We ran r2SCAN on HSE06 geometries on the (Hf_Al–Vac_Al) defect complex in theta-Al₂O₃ (charge +1, spin 3/2, on the Al site with 4 O at a mean 1.77 Å and the Al site with 4 O at a mean 1.77 Å, about Cs symmetry, nucleus: O with 3 Al at 1.77 to 1.97 Å, 3.81 Å from the atom with the most spin) (remark: the ground state is unsure) and found that its ¹⁷O quadrupolar coupling constant CQ is 0.82 MHz and its net unpaired spin inside the atomic Voronoi polyhedron is 0.224 electrons.

We ran PBEsol on HSE06 geometries on the (F_O–Ti_Hf) defect complex in baddeleyite-type HfO₂ (charge -1, spin 1, on the O site with 3 Hf at a mean 2.08 Å, about C1 symmetry, nucleus: O with 2 Hf at 1.98 to 2.06 Å and 1 Ti at 2.13 Å, 2.13 Å from the atom with the most spin) (remark: the sign means little, as η is near 1) and found that its ¹⁷O quadrupolar coupling constant CQ is 0.35 MHz.

When the (Si_Hf–Y_Hf) defect complex in hafnon (HfSiO₄) (charge -2, spin 1/2, about C1 symmetry, nucleus: O with 1 Si at 1.59 Å and 1 Hf at 2.08 Å, 2.72 Å from the atom with the most spin) is calculated with r2SCAN on HSE06 geometries, the ¹⁷O quadrupolar coupling constant CQ is -2.53 MHz and the net unpaired spin inside the atomic Voronoi polyhedron is 0.053 electrons.

We ran DD-PBE0 on HSE06 geometries on the (Zr_Y–Vac_O) defect complex in bixbyite Y₂O₃ (charge 0, spin 1/2, on the Y site with 6 O at a mean 2.28 Å, about C1 symmetry, nucleus: O with 1 Zr at 2.14 Å and 3 Y at 2.24 to 2.30 Å, 2.14 Å from the atom with the most spin) (remark: the sign means little, as η is near 1) and found that its ¹⁷O quadrupolar coupling constant CQ is -1.29 MHz.

When Fe on Ga's site next to Sn on Ga's site in beta-Ga2O3 (C2/m) (charge +1, spin 5/2, on the Ga site with 6 O at a mean 2.00 Å and the Ga site with 6 O at a mean 2.00 Å, about C1 symmetry, nucleus: O with 2 Ga at 1.89 to 2.13 Å, 1 Sn at 2.09 Å and 1 Fe at 2.10 Å, 2.1 Å from the atom with the most spin) is calculated with r2SCAN on HSE06 geometries, the ¹⁷O quadrupolar coupling constant CQ is -2.50 MHz and the net unpaired spin inside the atomic Voronoi polyhedron is 0.078 electrons.

When the (C_O–Cl_O) defect complex in monoclinic ZrO₂ (charge -2, spin 1/2, on the O site with 4 Zr at a mean 2.21 Å and the O site with 3 Zr at a mean 2.09 Å, about C1 symmetry, nucleus: O with 4 Zr at 2.15 to 2.28 Å, 3.75 Å from the atom with the most spin) is calculated with DD-PBE0 on HSE06 geometries (remark: the sign means little, as η is near 1), the ¹⁷O quadrupolar coupling constant CQ is -0.45 MHz.

We ran r2SCAN on HSE06 geometries on the (Ga_Mg–Ti_Mg) defect complex in MgO (magnesium oxide) (charge -1, spin 1, about C2v symmetry, nucleus: O with 5 Mg at 2.05 to 2.15 Å and 1 Ga at 2.18 Å, 4.56 Å from the atom with the most spin, mean of 2 alike) and found that its ¹⁷O quadrupolar coupling constant CQ is -0.92 MHz and its net unpaired spin inside the atomic Voronoi polyhedron is -0.011 electrons.

When the (N_O–N_O) defect complex in ZrSiO₄ (I4₁/amd) (charge -1, spin 1/2, about C1 symmetry, nucleus: O with 1 Si at 1.63 Å and 2 Zr at 2.13 to 2.26 Å, 2.81 Å from the atom with the most spin) is calculated with PBEsol on HSE06 geometries (remark: this charge is never the stable one; the sign means little, as η is near 1), the ¹⁷O quadrupolar coupling constant CQ is -2.31 MHz.